* Sr2Ca2SiGe3N4 (space group Pm): PET-OMat-S (machine-learned potential) (remark: doubtful: the cell and its end members may not have kept one structure) energy of mixing from SrCaGe2N2 and SrCaSi2N2 in the P21/m structure 9.001 meV/atom
* CaSrSiGeN₂ (space group Pm): DFT-PBEsol (remark: doubtful: the cell and its end members may not have kept one structure) energy of mixing from SrCaGe2N2 and SrCaSi2N2 in the P21/m structure 8.936 meV/atom